DFT results

According to r2SCAN, Al5As3Sb2 (space group Imm2) has a directionally averaged hole effective mass (harmonic mean) of 0.314 m₀.
According to r²SCAN+rVV10, tetragonal NiRb2Cl5 (space group #107) has a directionally averaged hole effective mass (harmonic mean) of 1.662 m₀ and a maximum local spin moment of 0.852 μB.
At the r2SCAN level, monoclinic Al4Cu4S4TeSe3 (space group #6) shows a directionally averaged hole effective mass (harmonic mean) of 0.420 m₀ and an alloy formation enthalpy from the Ama2 parent compounds CuAlSTe and CuAlSSe of 12.48 meV atom⁻¹.
According to r²SCAN+D3(BJ)-ATM, orthorhombic SbAsTe3 (space group #62) has a directionally averaged hole effective mass (harmonic mean) of 0.280 m₀.